First-principles data

B2GP-PLYP-D3(BJ)//ωB97X-D3(BJ) predicts that the gas-phase dissociative electron attachment e⁻ + TiCpH3 → TiCpH2⁻ + H (remark: not checked against measurements) has an E_th (thermochemical, 0 K) of 1.59 eV.
r²SCAN+rVV10 gives the reaction Si-Si + NH3 → Si-NH2 + H-Si of one molecule with one Si-Si bond in hydrogenated amorphous Si network (H12Si108) in which 10% of the atoms are H (at one 2.33 Å bond picked as typical, with the attacked Si bonded to 4 Si, and the leaving Si to 4 Si at angles of 98°, 99° and 102° to the bond, at the transition state) (remark: a learned potential made the glass; other bonds change too) a partial charge of the attacked silicon from Bader analysis of 0.15 e, a Bader charge of the leaving silicon of 0.15 e, a QTAIM charge of the molecule's N atom of -1.51 e and a QTAIM charge of the transferred H atom of -0.53 e.
ωB97M-V//ωB97X-D3(BJ) predicts that the gas-phase dissociative electron attachment e⁻ + SiH(NMe2) → SiH + NMe2⁻ (remark: not checked against measurements) has an E_th (thermochemical, 0 K) of 3.63 eV.
scalar-relativistic r²SCAN gives a neutral B atom interacting with a neutral Sr atom in vacuum (lowest electronic state found, classical scattering, repulsive part of the potential, Sr projectile on a stationary B target, lab-frame energy) (remark: not checked against measurements) a nuclear contribution to the stopping cross section at 911 eV of 449 eV Å², a nuclear contribution to the stopping cross section at 2732 eV of 725 eV Å², a nuclear contribution to the stopping cross section at 9105 eV of 1050 eV Å² and a nuclear contribution to the stopping cross section at 27316 eV of 1290 eV Å².
HSE06 (relaxed in HSE06) predicts that one Cl atom replacing one O atom in amorphous In-Ga-Zn oxide (In:Ga:Zn atomic ratio 1:3:2) (O site, d(O–Ga) = 1.82, 1.88 Å and d(O–Zn) = 1.94 Å in the pristine structure, E_F = E_CBM, chemical potentials from ½Cl2 and ½O2) (remark: a learned potential made the glass; not checked against measurements; one site in one model) has an E_f (q = +1) of 2.36 eV.
PBE0-D3(BJ)/SMD//B3LYP-D4 with 12 explicit outer waters predicts that the [Fe(CN)2(H2O)4]⁺/⁰ couple in water (ligand, in any protonation state: cyanide) (remark: the method's mean absolute error on like measurements is 0.19 V) has a standard redox potential (vs. SHE) of 0.86 V.
optB88-vdW//r²SCAN+rVV10 gives dichlorobis(cyclopentadienyl)hafnium adsorbed on a full inhibitor layer of bis(dimethylamino)dimethylsilane (bound by SiMe2(NMe2)2 + H* → SiC4H12N* + C2H7N; 1.7 per nm²) on amorphous HfO2 with 6.7 OH per nm² (1.19 nm² cell) (remark: not checked against measurements; one patch of a glass that a learned potential made) an E_ads of the molecule (negative = bound) of -0.89 eV.
r²SCAN+rVV10 gives butanethiol adsorbed on Cu(100), with half a layer of Cl in fourfold hollows (c(2×2)) (1.01 nm² surface unit cell) a shortest sulfur–chlorine distance, from the molecule to the surface of 3.59 angstrom and a net Bader charge of the adsorbed molecule of 0.02 e.